Calculated properties

| Formula | Symmetry | Case | Functional | Lowest zone-center optical phonon frequency (negative if imaginary) [1/cm] |
|---|---|---|---|---|
| TaWIrPt5 | Amm2, no. 38 | - | PET-OMat-S (machine-learned potential) | 67.27 |
| Zr5WZn2 | I4/mmm, no. 139 | - | DFT-PBEsol | 73.05 |
| half-Heusler YNiBi | - | -1% (001) biaxial strain | DFT-r2SCAN | 147.7 |
| carbon disulfide (CS2) | Cmce, no. 64 | under 1 GPa pressure | r2SCAN+D3(BJ) | 51.58 |
| TaNb2VN4 | Pmm2, no. 25 | +2% (001) biaxial strain | DFT-r2SCAN | 170.5 |
| Na2SiN2 | C2/m, no. 12 | - | DFT-PBEsol | 108.2 |
| ordered Sn0.3125Ge0.625Si0.0625 | P3m1, no. 156 | - | MACE-MPA-0 (machine-learned potential) | 21.63 |
| BiPTe3 | R3m, no. 160 | - | PET-OMAD-S+D3(BJ) (machine-learned potential) | 60.39 |
| Ti5Mo4Ir | P4/mmm, no. 123 | - | DFT-PBEsol | 35.03 |
| ordered CdS0.75Te0.25 | Cmmm, no. 65 | - | PET-MAD-S 1.6 (machine-learned potential) | 20.39 |
| InSbSSe2 | P3m1, no. 156 | - | PET-OMAD-S+D3(BJ) (machine-learned potential) | 47.96 |
| PbSn2ZnSe4 | Pmm2, no. 25 | - | SevenNet-0 (machine-learned potential) | -105.6 |